{"compound": "ordered WS0.5Se1.5", "space_group": "Pmn21, orthorhombic", "method": "PBE+D3(BJ)", "static k value": 12.9}
{"compound": "zirconium silicate (ZrSiO4)", "space_group": "I41/amd, tetragonal", "system": "uniaxial strain ε = -4.5% along [110]", "method": "r²SCAN", "static k value": 12.3, "expt.": "unstrained ZrSiO4 (tetragonal, I41/amd): static permittivity 12"}